the reaction CH3CH2CH2CH* → CH3CH2CH2C* + H* on Ni/Si-terminated NiSi(111); optB88-vdW//rev-vdW-DF2 (remark: the same calculation in rev-vdW-DF2 missed its lab check); activation barrier from the adsorbed reactant: 1.14 eV
CH₃C(CH₂)CH₃* → CH₃C(CH₂)CH₂* + H* on Al/Ni-terminated NiAl(110); rev-vdW-DF2 (remark: this method missed its lab check); activation barrier from the adsorbed reactant: 0.92 eV; energy of the transition state relative to the gas-phase reactant: 0.43 eV
SiHF₃(ads) → SiHF₂(ads) + F(ads) on the Ir(111) surface; rev-vdW-DF2 (remark: this method missed its lab check; it probably has a faster way to split); activation barrier from the adsorbed reactant: 1.01 eV; energy of the transition state relative to the gas-phase reactant: 0.79 eV
AlHF₂(ads) → AlHF(ads) + F(ads) on the Mo(110) surface; r2SCAN+rVV10//rev-vdW-DF2 (remark: the same calculation in rev-vdW-DF2 missed its lab check; a bond is so stretched that an adsorbate may be little more than its pieces); activation barrier from the adsorbed reactant: 0.58 eV
cyclo[C(CH(CH₃)₂)CHCHC(CH₃)(O)CHCH](ads) → cyclo[C(C(CH₃)₂)CHCHC(CH₃)(O)CHCH](ads) + H(ads) on Ru(101̄1); rev-vdW-DF2 (remark: this method missed its lab check); activation barrier from the adsorbed reactant: 0.19 eV
the reaction SiCl2N(CH3)2* → N(CH3)2* + SiCl2* on Si-terminated IrSi(011) (axes b < a < c); r2SCAN+rVV10//rev-vdW-DF2 (remark: the same calculation in rev-vdW-DF2 missed its lab check); activation barrier from the adsorbed reactant: 0.57 eV
splitting of chemisorbed SiH₂Cl into adsorbed SiH₂ and a chlorine adatom on Si-terminated Mo₃Si(110); RPBE//rev-vdW-DF2; activation barrier from the adsorbed reactant: 0.19 eV
Al/Rh-terminated RhAl(110): AlH₂(N(CH₃)₃)* -> AlH(N(CH₃)₃)* + H*; RPBE//rev-vdW-DF2; activation barrier from the adsorbed reactant: 0.07 eV
the reaction SiH2OC(CH3)(CHC(CH3)(O))* → acac* + SiH2* on Cu(111), acac: acetylacetonate; r2SCAN+rVV10//rev-vdW-DF2 (remark: the same calculation in rev-vdW-DF2 missed its lab check); activation barrier from the adsorbed reactant: 0.68 eV
CHCHCCHCHC(ads) → CCHCHCCHC(ads) + H(ads) on the Ni(111) surface; RPBE//rev-vdW-DF2; activation barrier from the adsorbed reactant: 0.54 eV
reaction RhO(EtCp)* → Rh(EtCp)* + O* on Rh(111); r2SCAN+rVV10//rev-vdW-DF2 (remark: the same calculation in rev-vdW-DF2 missed its lab check; the slab's lower magnetic state isn't used); activation barrier from the adsorbed reactant: 0.12 eV
the reaction AlBrI3* → AlI3* + Br* on Al-terminated Al3Ta(110); optB88-vdW//rev-vdW-DF2 (remark: the same calculation in rev-vdW-DF2 missed its lab check; a bond is so stretched that an adsorbate may be little more than its pieces); activation barrier from the adsorbed reactant: 0.04 eV
splitting of chemisorbed CH₃C(CH₃)N into adsorbed CH₃C(CH₂)N and a hydrogen adatom on Si-terminated TaSi₂(101̄2); optB88-vdW//rev-vdW-DF2 (remark: the same calculation in rev-vdW-DF2 missed its lab check); activation barrier from the adsorbed reactant: 1.13 eV
splitting of chemisorbed CH₃CHCH into adsorbed CH₃CCH and a hydrogen adatom on Al-terminated Al₃Ti(110); r2SCAN+rVV10//rev-vdW-DF2 (remark: the same calculation in rev-vdW-DF2 missed its lab check); activation barrier from the adsorbed reactant: 0.70 eV
the reaction Al(CH3CH(CH2)CH3)(Me-amd)* → Al(CH3CH(CH2)CH3)* + Me-amd* on Al/Sc-terminated Al3Sc(111), Me-amd: N,N'-dimethylacetamidinate; optB88-vdW//rev-vdW-DF2 (remark: the same calculation in rev-vdW-DF2 missed its lab check; DFT didn't follow the whole path); activation barrier from the adsorbed reactant: 0.40 eV
PtCl₂* dissociation to PtCl* + Cl* on Si-terminated PtSi(011) (cell axes ordered b < a < c); r2SCAN+rVV10//rev-vdW-DF2 (remark: the same calculation in rev-vdW-DF2 missed its lab check; the surface itself rearranges); activation barrier from the adsorbed reactant: 0.49 eV
the reaction CH2CHCHC* → CHCHCHC* + H* on Si-terminated tetragonal WSi2(112); RPBE//rev-vdW-DF2 (remark: the surface itself rearranges); activation barrier from the adsorbed reactant: 1.54 eV
the reaction Ti(cyclo[CCHCHCHCH])* → Ti* + cyclo[CCHCHCHCH]* on Al-terminated γ-TiAl(110); RPBE//rev-vdW-DF2; activation barrier from the adsorbed reactant: 2.19 eV
reaction Al(CH3CH(CH2)CH3)(iPr-amd)* → Al(CH3CH(CH2)CH3)* + iPr-amd* on Al/Co-terminated CoAl(110), iPr-amd: N,N'-diisopropylacetamidinate; optB88-vdW//rev-vdW-DF2 (remark: the same calculation in rev-vdW-DF2 missed its lab check); activation barrier from the adsorbed reactant: 0.63 eV
splitting of chemisorbed SiH₂N(CH₃)₂ into adsorbed SiHN(CH₃)₂ and a hydrogen adatom on Si-terminated Mo₅Si₃(110); RPBE//rev-vdW-DF2 (remark: the barrier may be too low, as DFT didn't follow the whole path); activation barrier from the adsorbed reactant: 0.70 eV
bond cleavage in adsorbed SiHCl₂ yielding SiHCl* + Cl* on the Mo/Si termination of tetragonal MoSi₂(110); rev-vdW-DF2 (remark: this method missed its lab check); activation barrier from the adsorbed reactant: 0.14 eV
the reaction Cu(P(CH3)3)(Cp)* → Cu(Cp)* + P(CH3)3* on Al-terminated θ-CuAl2(001); optB88-vdW//rev-vdW-DF2 (remark: the same calculation in rev-vdW-DF2 missed its lab check); activation barrier from the adsorbed reactant: 0.36 eV; energy of the transition state relative to the gas-phase reactant: -1.58 eV
splitting of chemisorbed SiCl₂N(CH₃)₂ into adsorbed SiClN(CH₃)₂ and a chlorine adatom on Si-terminated NbSi₂(101̄2); r2SCAN+rVV10//rev-vdW-DF2 (remark: the same calculation in rev-vdW-DF2 missed its lab check); activation barrier from the adsorbed reactant: 0.59 eV
Ti(NH)F₂* → Ti(NH)F* + F* on N/Ti-terminated TiN(100); optB88-vdW//rev-vdW-DF2 (remark: the same calculation in rev-vdW-DF2 missed its lab check); activation barrier from the adsorbed reactant: 1.75 eV
the reaction HI* → H* + I* on Ru/Si-terminated CsCl-type RuSi(110); r2SCAN+rVV10//rev-vdW-DF2 (remark: the same calculation in rev-vdW-DF2 missed its lab check; the saddle is mainly another motion than the bond's breaking); activation barrier from the adsorbed reactant: 0.06 eV; energy of the transition state relative to the gas-phase reactant: -0.59 eV
SiH₂OH* → SiH₂* + OH* on W(110); RPBE//rev-vdW-DF2; activation barrier from the adsorbed reactant: 0.82 eV
dissociation of adsorbed CH into adsorbed C and H atoms on the Al/Ir-terminated IrAl(110) surface; rev-vdW-DF2 (remark: this method missed its lab check; the surface itself rearranges); activation barrier from the adsorbed reactant: 1.32 eV
reaction Zr(CH3NCH2)(N(CH3)2)2(Cp)* → Zr(N(CH3)2)2(Cp)* + CH3NCH2* on Si-terminated ZrSi2(021) (axes c < a < b); optB88-vdW//rev-vdW-DF2 (remark: the same calculation in rev-vdW-DF2 missed its lab check); activation barrier from the adsorbed reactant: 1.11 eV
the reaction SiHN(CH3)2* → N(CH3)2* + SiH* on Co/Si-terminated CoSi(100); rev-vdW-DF2 (remark: this method missed its lab check); activation barrier from the adsorbed reactant: 0.96 eV